Formula & Space group & Case & Theory & Remark & Result \\
\hline
SrBiMnFeO6 & R3 & - & r2SCAN meta-GGA & - & magnetic moment per atom 0.00 μ_B/atom \\
S4 Se1 Zn5 & No. 119 & - & r2SCANh & - & formation energy -1.00 eV atom⁻¹ \\
Al3 Mn1 & No. 187 & (10$\bar{1}$1) facet & r2SCAN meta-GGA & - & surface energy per unit area 1.34 J/m2 \\
Li2CeN2 & P-3m1 & - & r2SCAN meta-GGA & - & magnetic moment per atom 0.00 μ_B/atom \\
CuAl2-type iron distannide & - & - & r2SCAN meta-GGA & - & bulk modulus B 81 GPa \\
Ge4 Mn4 Sc3 & No. 71 & (121) facet & r2SCAN meta-GGA & - & surface energy per unit area 1.22 J/m2 \\
Al1 In1 O3 & No. 194 & - & the RPA on formation and cohesion (on r2SCAN's orbitals) & - & cohesive energy E$_{coh}$ from ACFDT-RPA 5.22 eV atom⁻¹ \\
Fe3 Mn2 & No. 15 & (11$\bar{3}$) facet & r2SCAN meta-GGA & - & surface energy per unit area 1.85 J/m2 \\
Se6 Sn5 & No. 12 & - & r2SCAN meta-GGA & - & cell volume per atom 27.7 Å³/atom \\
Tc4 U1 Zr3 & No. 47 & - & r2SCAN meta-GGA & - & magnetic moment per atom 0.00 μ_B/atom \\
As1 Cd1 P1 & No. 24 & - & the RPA on formation and cohesion (on r2SCAN's orbitals) & from grey As & formation energy in the random phase approximation -0.103 eV atom⁻¹ \\
Na1 Rh1 Te2 & No. 164 & (10$\bar{1}$1) facet & r2SCAN meta-GGA & - & surface energy per unit area 0.52 J/m2 \\